{"formula": "reaction N2H4* → 2 NH2* on Ru(10-15) precovered with 1.8 PhEt per nm²", "case": "1.69 nm² cell, PhEt: ethylbenzene", "xc": "harmonic transition-state theory on rev-vdW-DF2", "remark": "this method missed its lab check on clean surfaces' barriers; any barrier to entering the layer is left out", "log10 of the reaction probability per collision from the gas (300 °C, if the layer doesn't block it)": 0.0}
{"formula": "surface reaction CH₃CH(CH₃)OH(ads) → CH₃CH(CH₂)OH(ads) + H(ads) on Cp-covered Mo(110) (2.3 Cp nm⁻²)", "case": "1.75 nm² cell", "xc": "harmonic transition-state theory on r2SCAN+rVV10//rev-vdW-DF2", "remark": "the same calculation in rev-vdW-DF2 missed its lab check on clean surfaces' barriers; any barrier to entering the layer is left out; may be too fast, as any rise to the separated fragments isn't counted", "log10 of the reaction probability per collision from the gas (300 °C, if the layer doesn't block it)": -2.0}
{"formula": "CH₃CH₂I(a) → C₂H₅(a) + I(a) on the Rh(111) surface with a preadsorbed iodine density of 5.0 atoms/nm²", "case": "1.01 nm² cell", "xc": "harmonic transition-state theory on optB88-vdW//rev-vdW-DF2", "remark": "the same calculation in rev-vdW-DF2 missed its lab check on clean surfaces' barriers; any barrier to entering the layer is left out", "log10 of the reaction probability per collision from the gas (300 °C, if the layer doesn't block it)": -4.0}
{"formula": "IrF₆* dissociation to IrF₅* + F* on O/Ir(211) with 7.3 O atoms/nm²", "case": "1.09 nm² cell", "xc": "harmonic transition-state theory on r2SCAN+rVV10//rev-vdW-DF2", "remark": "the same calculation in rev-vdW-DF2 missed its lab check on clean surfaces' barriers; the layer rearranges into a higher form than its reference, and a lower one may exist; any barrier to entering the layer is left out; may be too fast, as any rise to the separated fragments isn't counted", "log10 of the reaction probability per collision from the gas (300 °C, if the layer doesn't block it)": 0.0}